DFT results

| formula | space group | theory | result | experimental value |
|---|---|---|---|---|
| SnSe₂ | P4₂/mnm, #136 | PBEsol | density 5.585 g/cm³; mean distance to the nearest neighbour 2.673 Å; lattice constant a 6.403 Å; lattice constant c 4.013 Å; mean distance from the Se site to its 3 nearest neighbours 2.702 Å | SnSe2 (trigonal, P-3m1): density 6.01 g/cm³ |
| Ga₃AlN₃As | Amm2, #38 | PBE | density 5.135 g/cm³; mean distance to the nearest neighbour 2.017 Å; lattice constant a 3.379 Å; lattice constant b 6.892 Å; lattice constant c 9.805 Å; mean distance from the N site to its 4 nearest neighbours 2.038 Å | - |